Si covered by a-Y2O3 by dielectric-dependent PBE0 (remark: a learned potential made the glass; this method failed its lab check) → theoretical band gap of the dielectric 5.551 eV
La2EuRhPt2Pb3 [Amm2] by r2SCAN → EFG asymmetry parameter η at the Eu site 0.17
Sr3Au2Al3 [Cmcm], 197Au Mössbauer spectrum by r2SCAN → quadrupole splitting ΔEQ of Au 2.03 mm/s, Vzz(Au) 18.8 ×10²¹ V/m², EFG asymmetry parameter η at the Au site 0.32
MnNi9Si2 [P4/mmm, #123] by r²SCAN+SOC → orbital moment per Mn atom (M ∥ c) 0.013 μ_B, manganese orbital moment m_orb for S ∥ a 0.014 μ_B
Mn2FeGe [P4/mmm, #123] by r²SCAN+SOC → orbital moment per Mn atom (M ∥ c) 0.012 μ_B, orbital moment per Fe atom (M ∥ c) 0.049 μ_B, manganese orbital moment m_orb for S ∥ a 0.012 μ_B, iron orbital moment m_orb for S ∥ a 0.048 μ_B
skutterudite RhSb3 by revTPSS → cell length a 9.258 angstrom; vs expt.: a = 9.232 Å (skutterudite, 298 K)
Mn3Pt [P63/mmc, #194] by r2SCAN → Vzz(Mn) 1.60 ×10²¹ V/m², EFG asymmetry parameter η at the Mn site 0.17, Vzz(Pt) 15.9 ×10²¹ V/m², EFG asymmetry parameter η at the Pt site 0.07
ScGa7N8 [Cm], Mg on Sc's site, in the growth that favours it most by r²SCAN with HSE06 band edges (remark: further charges may be stable) → formation energy E_f of the defect with charge 0 for a Fermi level at the top of the valence band 0.97 eV
Ba2Ti4O9F2 [C2/m, #12], substitutional Al impurity at the Ti site (AlTi), 4i site at (0.17, 0, 0.23), under the growth conditions most favorable for the defect by r²SCAN with HSE06 band edges (remark: further charges may be stable) → formation energy ΔEf with the Fermi level at the center of the bandgap 0.98 eV
ZnIn2S4 (2L) by r²SCAN+rVV10 → normal stiffness Kn 47.3 GPa/nm, shear stiffness per unit area 14.1 GPa/nm, spacing between the closest atomic planes of the two layers 2.959 angstrom
NaBaH [P4/nmm, #129] by r²SCAN+rVV10 → DOS at EF 0.24 per eV per atom
RbGdSe2 [R-3m, #166] by r²SCAN+SOC → orbital magnetic moment of gadolinium with spins along [0.16 0.31 1] 0.020 μ_B, gadolinium orbital moment m_orb for S ∥ a 0.018 μ_B
ZrCoPdAl [F-43m] by r²SCAN+SOC → magnetocrystalline anisotropy constant -0.21 MJ/m³, magnetic anisotropy energy (MAE) -0.081 meV per magnetic atom
Ag2NiCoF7 [Imma] by HSE06 → theoretical bandgap energy 1.93 eV
Mg2NiIr [P4/mmm] by r2SCAN → Vzz(Ir) -7.39 ×10²¹ V/m², EFG asymmetry parameter η at the Ir site 0.02, unsigned quadrupole coupling constant (QCC) of Ir 146 MHz, highest Ir NQR frequency 72.9 MHz
FeCoSi2 [P21, #4] by r²SCAN+SOC → orbital magnetic moment of iron with spins along [−0.81 0 1] 0.012 μ_B, orbital magnetic moment of cobalt with spins along [−0.81 0 1] 0.006 μ_B, orbital magnetic moment of iron with spins along [1 0 0.81] 0.005 μ_B, orbital magnetic moment of cobalt with spins along [1 0 0.81] 0.011 μ_B
LaAu4Al4 [P42/nmc] by r2SCAN → Vzz(Au) -14.9 ×10²¹ V/m², EFG asymmetry parameter η at the Au site 0.46
C12H7NO3 [P-1, #2] by r²SCAN+rVV10 shifted to the HSE06 gap → V-number 7.1
Bi2O2Se(101) (I4/mmm)/ZnS(10-10) (P63mc) [4H polytype] heterojunction by r²SCAN+rVV10 with HSE06 band edges (remark: this method missed its lab check) → conduction band lineup (Bi2O2Se measured from ZnS) -2.27 eV
sperrylite (PtAs2), at the r2SCAN geometry by G0W0 and the Wannier-Mott model, for the lowest exciton, which may be dark or indirect (remark: estimated for the indirect exciton, with the direct one at 1.23 eV, and with the binding by the Wannier–Mott model) → theoretical optical energy gap 0.48 eV; vs expt.: band gap 0.5 eV (ceramic, thermal gap, approximate, resistivity vs temperature)
Mg4Ir2B3 [C2/m, #12], 193Ir Mössbauer effect by r2SCAN → quadrupole splitting ΔEQ of Ir 5.18 mm/s, Vzz(Ir) 33.4 ×10²¹ V/m², EFG asymmetry parameter η at the Ir site 0.20
wolframite-type InVO4 [P2/c, #13], In self-interstitial (In_i), at the allowed chemical potentials that minimize its formation energy by r²SCAN with HSE06 band edges (remark: further charges may be stable) → formation energy E_f of the defect with charge +2 for a Fermi level at the top of the valence band -1.84 eV
Ba2BiInO6 [Fm-3m, #225], mobile holes (h⁺) by HSE06+SOC → maximum PF/τ at room temperature 34 ×10¹⁰ W/(m K² s), maximum PF/τ at 600 K 87 ×10¹⁰ W/(m K² s)
MnTaMoO6 [P42nm, #102] by r2SCAN → paramagnetic Curie–Weiss temperature -23 K